First-principles data

With DFT (PBEsol), we obtain for WN (space group P63mc) (+3% shear strain between [0001] and [1-100]) a calculated electronic band gap of 0.00 eV. Calculations on cubic LaAlO3 (space group Pm-3m) (+3% uniaxial strain along [110]) with MACE-MPA-0 (machine-learned potential) yield an E(ε) − E(0) of 9.437 meV/atom and an axial stress under uniaxial loading (tensile positive) of 8.948 GPa. With DFT (LDA), we obtain for ordered TiSn₀.₅Ge₀.₅O₄ (space group Cmm2, no. 35) (remark: doubtful: it includes the strain energy of another functional's geometry) an E_f of -2.76 eV per atom. Calculations on ordered Ga₁.₅Al₀.₅O₃ (space group Cm, no. 8) (biaxially strained by -0.5% in the (100) plane) with GFN1-xTB (tight binding) yield an atomic volume of 11.0 Å^3/atom.